{"formula": "Ga3AlN2P2", "sg": "P1", "case": "neutral Al vacancy (4-fold site), 32-atom cell", "xc": "vdW-DF2", "calculated HOMO-LUMO gap [eV]": 0.000}
{"formula": "TiNb3C2N2", "sg": "I4/mmm", "xc": "PET-OMat-S (machine-learned potential)", "volume [Å³ per atom]": 10.9}
{"formula": "Ti2MoRh9", "sg": "No. 123", "case": "neutral V_Rh (site 3 of 4), 48-atom cell, from the pure elements", "xc": "r²SCAN", "E_f [eV]": 2.85}
{"formula": "Pd12CuSn6", "sg": "R-3", "case": "neutral N interstitial, 38-atom cell, from the pure elements", "xc": "GGA-PBEsol", "E_f [eV]": 2.35}
{"formula": "CaZr4Zn5(1 0 1)", "sg": "No. 123", "case": "9.9 Å film", "xc": "AM05", "remark": "doubtful: it includes the strain energy of another functional's geometry", "surface energy [J m⁻²]": 1.95}
{"formula": "VW", "sg": "Fd-3m", "case": "neutral C interstitial, 32-atom cell", "xc": "r²SCAN", "largest host-atom relaxation distance [Å]": 0.358}
{"formula": "TlIn4I5", "sg": "C2/m", "case": "neutral In vacancy (site 2 of 2), 30-atom cell, from the pure elements", "xc": "PET-OMAD-S (machine-learned potential)", "E_f [eV]": -0.10}
{"formula": "Ba2LaTaO6", "sg": "No. 12", "case": "Mo_Ta, 1 in 4", "xc": "r2SCAN+D3(BJ)-ATM", "total spin magnetic moment of the cell [μB]": 1, "largest local spin magnetic moment μ_spin [μB]": 0.573}